First-principles data

1. Ti4PdHg (P4/mmm): HSE06 hybrid DFT (remark: without LO-TO splitting) ω_max(Γ) 316 cm⁻¹
2. Mg2GaGe (C2): BEEF-vdW atomic volume 20.5 Å3/atom
3. KYSe2 (R3m): r²SCANh computed direct band gap 3.847 eV
4. InAlO3 (R3c), lattice fixed to that of BiAlO3: DFT-LDA computed energy gap 2.14 eV
5. InSi2 (R-3m): r²SCAN+SOC formation energy 0.27 eV/atom
6. HfNiCuIn (F-43m): WC density of states within about 0.2 eV of the Fermi energy 0.418 states/eV per atom, ⟨v_F⟩ 4.390 10⁵ m/s
7. MgTlInCl4 (Cm): PET-OMat-S (machine-learned potential) G_Hill 6.11 GPa, VRH Young's modulus 15.09 GPa, highest phonon frequency at q = 0 for the cell used in the calculation 277.7 cm⁻¹, alloy formation enthalpy from the C2/m parent compounds MgTl2Cl4 and MgIn2Cl4 1.797 meV per atom, Poisson's ratio from the Hill-averaged bulk and shear moduli 0.235, isotropic aggregate V_P 2.097 km s⁻¹
8. MgInBr2Cl (P4/mmm): LAK electron effective mass m* 0.35 m_0